Computed values

## CoCrZrO5 [P-1, No. 2]
r²SCAN+U results
net magnetic moment μ: 0.25 μB per atom

## Ca2LuY2Co5C5 [Pmmm, No. 47]
r2SCAN results
net magnetic moment μ: 0.00 μB per atom

## NiN2O2F4 [P-1, No. 2]
r²SCAN+rVV10 results
net magnetic moment μ: 0.00 μB per atom

## Rb7Mn2I11 [P1]
r²SCAN+U+rVV10 results
remark: the magnetic order is undecided
net magnetic moment μ: 0.00 μB per atom

## Y5C [P-6m2, No. 187]
r2SCAN results
net magnetic moment μ: 0.08 μB per atom

## ZnS [P42/mnm]
r²SCAN+rVV10 results
net magnetic moment μ: 0.00 μB per atom

## RbFeO2 [Ima2]
r²SCAN+U results
net magnetic moment μ: 0.00 μB per atom

## MgAl2Se4 [I-4]
r²SCAN+rVV10 results
net magnetic moment μ: 0.00 μB per atom